Simulation summary

When the (010) surface of Ca2AgCu2 (space group C2/c) (5.6 Å film) is calculated with HSEsol (remark: doubtful: it includes the strain energy of another functional's geometry), the surface energy is 0.83 J/m2.
We ran GGA-PBEsol on the (11-20) surface plane of Hf2S (space group #164) (film thickness 10.3 Å) and found that its work function is 3.44 eV.
We ran PBEsol+DMFT on VMnP2O8F2 (space group #2) and found that its largest lasting moment of a d shell in the paramagnet is 3.915 μB and its largest instantaneous moment of a d shell is 4.000 μB.
We ran GGA-PBEsol on a cadmium substitutional on zinc in ZnAg2F5 (space group #9) (1 of 4 replaced) and found that its substitution energy is 0.29 eV.
We ran r2SCAN+rVV10 on an iron substitutional on indium in wolframite-type VInO4 (1 of 4 replaced) and found that its substitution energy is 0.80 eV.
We ran HSE on SnInNi2 (space group #25) and found that its density of states within about 0.4 eV of the Fermi level is 0.352 states/eV per atom.
When a neutral oxygen monovacancy (site 3 of 6) in CsP2H3O6 (space group #2) (supercell of 24 atoms) is calculated with HSE, the calculated widest gap near the Fermi level is 5.395 eV and the calculated gap between filled and empty levels is 5.395 eV.
When a ruthenium substitutional on silicon (site 1 of 3) in β′-Mg9Si5 (1 of 10 replaced) is calculated with PET-OMat-S (machine-learned potential), the substitution energy is 1.27 eV.